Simulation summary

Task: estimate the optPBE-vdW result for hexagonal Sb2Te in #164 (remark: doubtful).
Answer: DOS within ~0.4 eV of E_F 0.160 states/eV per atom